Simulation summary

According to DFT-PBEsol, Ti2TaAl3 [Pmmm, orthorhombic] ((100) plane strained biaxially by +3%) has a density of states within about 0.2 eV of the Fermi level of 0.714 states/eV per atom, an energy relative to the unstrained cell of 23.59 meV/atom and a mean in-plane stress, positive in tension of 7.693 GPa.

At the r²SCAN+rVV10 level, VSnSe4 [P2/m, monoclinic] shows a density of states within about 0.2 eV of the Fermi level of 0.546 states/eV per atom, a spin polarisation near the Fermi level of 56.86 % and a largest spin moment on one atom of 1.393 μB.

According to DFT-PBEsol, AgNi [P4/mmm, tetragonal] has a density of states within about 0.2 eV of the Fermi level of 1.421 states/eV per atom, a mean Fermi velocity of 2.593 10⁵ m/s, a spin polarisation near the Fermi level of -56.99 % and a largest spin moment on one atom of 0.295 μB.

According to DFT-PBE, Ti4MoN5 [R-3m] has a density of states within about 0.2 eV of the Fermi level of 0.419 states/eV per atom.

At the DFT (LDA) level, mackinawite (FeS) [P4/nmm] shows a density of states within about 0.2 eV of the Fermi level of 0.513 states/eV per atom and a mean Fermi velocity of 3.216 10⁵ m/s.

At the DFT (LDA) level, NiCu [Cmmm] (remark: doubtful: the average over energy may be far from the value at the Fermi level itself, and can even change the other way) shows a density of states within about 0.2 eV of the Fermi level of 0.879 states/eV per atom.

At the DFT (LDA) level, ReSn2S3Se3 [P3m1, trigonal] shows a density of states within about 0.2 eV of the Fermi level of 0.410 states/eV per atom.

At the DFT (r2SCAN) level, a nanosheet of TiTe2 shows a density of states within about 0.2 eV of the Fermi level of 0.404 states/eV per atom.

According to DFT (LDA), FePt3B2 [Fmm2, orthorhombic] has a density of states within about 0.2 eV of the Fermi level of 0.756 states/eV per atom, a spin polarisation near the Fermi level of -47.16 % and a largest spin moment on one atom of 2.419 μB.

According to DFT-PBE, VFePt3Ni3 [P-4m2] has a density of states within about 0.2 eV of the Fermi level of 0.889 states/eV per atom, a spin polarisation near the Fermi level of -18.87 % and a largest spin moment on one atom of 3.126 μB.

At the DFT-PBE level, TaPbS2 [P63/mmc] (remark: doubtful) shows a density of states within about 0.2 eV of the Fermi level of 0.368 states/eV per atom.

According to DFT-PBEsol, Ti4CN3 [Pmmm, orthorhombic] ((001) plane strained biaxially by +1.5%) has a density of states within about 0.2 eV of the Fermi level of 0.389 states/eV per atom, an energy relative to the unstrained cell of 7.512 meV/atom and a mean in-plane stress, positive in tension of 8.496 GPa.

According to DFT (r2SCAN), Ni3In2PBr [R3m, rhombohedral] ((0001) plane strained biaxially by -2%) has a density of states within about 0.2 eV of the Fermi level of 0.442 states/eV per atom.

According to DFT-PBE, Si2GeSn [P3m1] (-1.6% uniaxial strain along [11-20]) has a density of states within about 0.2 eV of the Fermi level of 0.058 states/eV per atom, an energy relative to the unstrained cell of 2.235 meV/atom and a uniaxial stress, positive in tension of -1.756 GPa.

According to optB88-vdW, InSbS4 [Cmmm] (at 8 GPa) (remark: doubtful) has a density of states within about 0.2 eV of the Fermi level of 0.144 states/eV per atom.

At the DFT-PBEsol level, HfZrTi2N4 [Pmmm] (+2.4% biaxial strain in the (100) plane, other dimensions held) shows a density of states within about 0.2 eV of the Fermi level of 0.427 states/eV per atom, an energy relative to the unstrained cell of 24.12 meV/atom and a mean in-plane stress, positive in tension of 14.61 GPa.

At the BLYP level, NbW3Si4 [Pmm2] (on the lattice of ZrW3Si4) shows a density of states within about 0.2 eV of the Fermi level of 0.516 states/eV per atom.

At the DFT-PBE level, TaMo3N4 [R-3m, rhombohedral] (P = 6 GPa) shows a density of states within about 0.2 eV of the Fermi level of 0.650 states/eV per atom.

At the AM05 level, PdNiGe [P3m1, trigonal] ((0001) plane strained biaxially by +0.8%) shows a density of states within about 0.2 eV of the Fermi level of 0.543 states/eV per atom.

At the DFT (r2SCAN) level, ThPt2Si2 [I4/mmm] (-3.6% biaxial strain in the (100) plane, other dimensions held) shows a density of states within about 0.2 eV of the Fermi level of 0.416 states/eV per atom, an energy relative to the unstrained cell of 67.17 meV/atom and a mean in-plane stress, positive in tension of -18.27 GPa.

According to revTPSS, SiTa [I-4m2] has a density of states within about 0.2 eV of the Fermi level of 0.499 states/eV per atom.

According to DFT (r2SCAN), In3Te2S [I4/mmm, tetragonal] (P = 1.5 GPa) has a density of states within about 0.2 eV of the Fermi level of 0.403 states/eV per atom.

According to revPBE, EuTlSSe [R3m, rhombohedral] (remark: doubtful) has a density of states within about 0.2 eV of the Fermi level of 1.041 states/eV per atom and a spin polarisation near the Fermi level of 85.06 %.

At the RPBE level, WMoN2 [P3m1, trigonal] (-0.5% uniaxial strain parallel to [11-20]) shows a density of states within about 0.2 eV of the Fermi level of 0.668 states/eV per atom.

According to DFT (LDA), Al2Ru [Fm-3m, cubic] (with the lattice vectors of Al2Cu) has a density of states within about 0.2 eV of the Fermi level of 0.375 states/eV per atom and a mean Fermi velocity of 8.189 10⁵ m/s.

According to rSCAN, NbW [R-3m, rhombohedral] has a density of states within about 0.2 eV of the Fermi level of 1.030 states/eV per atom.

At the DFT-PBE level, hcp Al [P6_3/mmc, hexagonal] ([1-100], [11-20] shear strain component = +3%) (remark: doubtful: the differences between the cells may be largely numerical noise or rounding) shows a density of states within about 0.2 eV of the Fermi level of 0.418 states/eV per atom and a mean Fermi velocity of 14.92 10⁵ m/s.

At the rev-vdW-DF2 level, Nb2CSi [Pmmn, orthorhombic] shows a density of states within about 0.2 eV of the Fermi level of 0.549 states/eV per atom.

According to DFT-PBEsol, Zr2Ti3N5 [C2/m, monoclinic] has a density of states within about 0.2 eV of the Fermi level of 0.416 states/eV per atom.

According to DFT (r2SCAN), GeTa2C2Sn [P3m1, trigonal] ((0001) plane strained biaxially by -1%) has a density of states within about 0.2 eV of the Fermi level of 0.449 states/eV per atom.

According to LDA (VWN), YPb3 [Pm-3m, cubic] has a density of states within about 0.2 eV of the Fermi level of 0.526 states/eV per atom.

According to TPSS, Hf3Ge2 [P4/mbm, tetragonal] has a density of states within about 0.2 eV of the Fermi level of 0.679 states/eV per atom.